Calculated properties

Within r2SCAN meta-GGA, SnSi9 (space group Imm2, orthorhombic) is found to have a bulk modulus of 89 GPa. SrCaAgSb (space group F-43m, cubic) was studied in HSE06 hybrid DFT, where its computed smallest direct gap equals 0.226 eV.